Computed values

Calculations on the surface reaction CH3CH2OH(ads) → CH3CH2O(ads) + H(ads) on Mo(110) precovered with 2.3 ethylcyclopentadienyl groups per nm² (1.75 nm² surface supercell) with optB88-vdW//rev-vdW-DF2 (remark: the same calculation in rev-vdW-DF2 missed its lab check on clean surfaces' barriers; it binds differently on the clean surface; the clean surface's cell may differ in width) yield a change in apparent activation energy relative to the clean surface, both measured from the gas phase of 0.25 eV.

With r²SCAN+rVV10//rev-vdW-DF2, we obtain for the reaction HI* → H* + I* on Ru(0001) precovered with 2.9 tmm per nm² (1.02 nm² cell, tmm: trimethylenemethane) (remark: the same calculation in rev-vdW-DF2 missed its lab check on clean surfaces' barriers; the clean surface's value is doubtful; it binds differently on the clean surface) a change in apparent activation energy relative to the clean surface, both measured from the gas phase of 0.75 eV.

With RPBE//rev-vdW-DF2, we obtain for the reaction Ni(CH2CHCH2)(Cp)* → Ni(cyclo[CCHCHCHCH])(CH2CHCH2)* + H* on Ni/Si-terminated NiSi(111) precovered with 7.8 Ni per nm² (1.16 nm² cell) (remark: it binds differently on the clean surface) a change in apparent activation energy relative to the clean surface, both measured from the gas phase of -1.40 eV.

Calculations on the reaction SiHCl3* → SiCl3* + H* on Si-terminated NiSi2(111) precovered with 8.7 Cl per nm² (1.15 nm² cell) with RPBE//rev-vdW-DF2 (remark: the barrier may be too high, as the path starts above the reactants' lowest state; the surface itself rearranges; the layer rearranges into a higher form than its reference, and a lower one may exist; it binds differently on the clean surface) yield a change in apparent activation energy relative to the clean surface, both measured from the gas phase of 2.93 eV.

With rev-vdW-DF2, we obtain for the reaction SiH3CH3* → SiH2CH3* + H* on Si-terminated IrSi(011) (axes b < a < c) precovered with 2.5 CH2CHCH2 per nm² (1.57 nm² surface supercell) (remark: this method missed its lab check on clean surfaces' barriers; the clean surface's value is doubtful) a change in apparent activation energy relative to the clean surface, both measured from the gas phase of 0.28 eV.

Calculations on the reaction Ru(tmm)(CO)3* → Ru(CO)3* + tmm* on Al-terminated RuAl(100) precovered with 16.1 H per nm² (1.61 nm² cell, tmm: trimethylenemethane) with rev-vdW-DF2 (remark: this method missed its lab check on clean surfaces' barriers; DFT didn't follow the whole path; the clean surface's value is doubtful; it binds differently on the clean surface) yield a change in apparent activation energy relative to the clean surface, both measured from the gas phase of -0.88 eV.

With optB88-vdW//rev-vdW-DF2, we obtain for SiH3CH3* → CH3* + SiH3* on Co/Si-terminated CoSi(100) with 13.7 Si/nm² preadsorbed (1.17 nm² surface supercell) (remark: the same calculation in rev-vdW-DF2 missed its lab check on clean surfaces' barriers; the clean surface was searched harder than the layer; it binds differently on the clean surface; the clean surface's value is doubtful) a change in apparent activation energy relative to the clean surface, both measured from the gas phase of 1.70 eV.

With r²SCAN+rVV10//rev-vdW-DF2, we obtain for the reaction HCl* → Cl* + H* on Al/Rh-terminated RhAl(110) precovered with 6.9 Cl per nm² (1.01 nm² cell) (remark: the same calculation in rev-vdW-DF2 missed its lab check on clean surfaces' barriers; the clean surface's value is doubtful) a change in apparent activation energy relative to the clean surface, both measured from the gas phase of 0.15 eV.